Computed values

Within DFT (r2SCAN), Pd2RhSn (space group P4/mmm) is found to have an ε″ (interband, 0.5 eV) of 20, an ε″ (interband, 0.75 eV) of 32, an ε″ (interband, 1 eV) of 41, an ε″ (interband, 1.25 eV) of 38, an ε″ (interband, 1.5 eV) of 33 and an ε″ (interband, 2 eV) of 26.

Cs3TlTe2O8 (space group P-3m1) was studied in DFT (r2SCAN), where its m_e* in the ab plane equals 0.58 m₀ and its electron effective mass along [001] equals 1.7 m₀.

Within r2SCAN+U, Sr2Pb2DyCu3O8 (space group P4/mmm) is found to have a Pb 6s orbital occupancy per atom of 1.8, an occupied Pb 6s band center relative to the valence band maximum of -6.65 eV, a Pb 6p orbital occupancy per atom of 1.2, an occupied Pb 6p band center relative to the valence band maximum of -3.28 eV, a Dy 5d orbital occupancy per atom of 1.2 and an occupied Dy 5d band center relative to the valence band maximum of -3.80 eV.

BaRuIn3 (space group Pm-3m) was studied in DFT (r2SCAN), where its formation enthalpy equals -0.4 eV/atom.